* hydroxylated α-cristobalite SiO2(101) (single silanols, 4.9 OH/nm²), reaction O-BCl2* + H2O2 → O-BCl(OOH)* + HCl (co-reactant's ligand exchange; following O-H* + BCl3 → O-BCl2* + HCl; the grafted B is bonded to one O of the surface), 1.63 nm² surface cell: r2SCAN+rVV10 position of the slab's highest filled level on the vacuum scale prior to the reaction step -8.25 eV, energy of the slab's lowest unoccupied state relative to the vacuum level before reaction -1.65 eV, transition-state shift in the cell's outward dipole with respect to the surface before the reaction step -0.45 e Å